| crystal | case | method | remark | result |
|---|---|---|---|---|
| freestanding Hf0.5Zr0.5O2 membrane with (112) faces and 8 cation layers, derived from the tetragonal P42/nmc polymorph | indexed on a 3.6 × 3.6 × 5.2 Å cell, Hf and Zr in alternate planes, with 3 HCl taken up on each face per 37 Å² cell | r2SCAN+rVV10 | not checked against measurements; it may have no barrier to the lower form; only metastable | average bond length of surface OH bridging 3 metal atoms 2.28 Å; mean Bader charge qB of surface OH species shared by 3 metal centres -0.70 e; mean metal–ligand bond length of surface H2O species attached to 1 metal centre 2.17 Å; mean Bader charge qB of surface H2O ligands bound to 1 metal centre 0.01 e |
| a free-standing (111) film of 5 cation layers cut from cubic (fluorite, Fm-3m) CeO2 | with 3 H2O taken up on each face per 51 Å² cell | r2SCAN+rVV10 | not checked against measurements; sensitive to the arrangement of H | average bond length d of OH with 3 cation neighbors on the lower-vacuum-level side 2.53 Å; mean QTAIM charge of OH bonded to 3 cations at the surface with the lower vacuum energy level -0.69 e; ⟨d(H2O–cation)⟩ for H2O bound to 1 cation (lower-vacuum-level surface) 2.63 Å; mean Bader charge on H2O coordinated to 1 cation on the lower-vacuum-level side 0.00 e |